compound; space group; case; theory; remark; result
CsHoK2O8P2; P-3m1, no. 164; oxygen vacancy, Wyckoff 2d, x = 1/3, y = 2/3, z = 0.92; r2SCAN with HSE06 band edges; "further charges may be stable; 4f levels left out"; "(+/2+) defect level above the top of the valence band 1.46 eV; (+/2+) defect level below the bottom of the conduction band 5.34 eV; (0/+) defect level above the top of the valence band 2.52 eV; (0/+) defect level below the bottom of the conduction band 4.28 eV"
monoclinic hafnium oxide; P2_1/c, no. 14; hafnium vacancy adjacent to titanium incorporated on the hafnium sublattice; HSE06; "Ti_Hf–v_Hf(-4) may not be converged; some electrons of Ti_Hf–v_Hf(-5) may be the host's own; Ti_Hf–v_Hf(-5) may not be converged; Ti_Hf–v_Hf can rearrange into a lower defect"; "(5−/4−) defect level above the top of the valence band 4.98 eV; (5−/4−) defect level below the bottom of the conduction band 0.71 eV"